DFT results

According to GGA-PBEsol, Ni at the Σ = 9 (221)[1-10] symmetric tilt grain boundary in fcc Rh (substitutional at Rh site, 2.31 solute atoms/nm²) (remark: the functionals differ on the solute's moment) has a magnetic moment of the Ni impurity of 0.00 Bohr magnetons.